Within optB88-vdW//rev-vdW-DF2, the reaction Ru(dmbd)(CO)3* → Ru(CO)3* + dmbd* on Ru(0001) precovered with 1.3 dmbd per nm² (1.59 nm² cell, dmbd: 2,3-dimethylbutadiene) (remark: the same calculation in rev-vdW-DF2 missed its lab check on clean surfaces' barriers; a lower path may have been missed; only an estimate, as no saddle converged) is found to have an energy of the transition state relative to the gas-phase reactant of -2.60 eV.
the reaction Rh(acac)(CO)2* → Rh(CO)2* + acac* on Rh(111) precovered with 10.2 O per nm² (1.57 nm² cell, acac: acetylacetonate) was studied in RPBE//rev-vdW-DF2 (remark: a lower path may have been missed; any barrier to entering the layer is left out), where its energy of the transition state relative to the gas-phase reactant equals 2.23 eV.